Simulation summary

compound & case & theory & remark & gallium 2p core-level binding energy minus its mean value in the film without defects [eV] \\
\hline
low-density non-crystalline InGaZnO$_{4}$ (mass density 5.24 g/cm³) & Ga atom (neighbours O at 1.78, 1.86, 1.88 and 1.93 Å; nearest metal Zn at 2.75 Å), defect-free quenched configuration #8 & LAK ΔSCF on r2SCAN geometries & not checked against measurements; a learned potential made the glass & -0.11 \\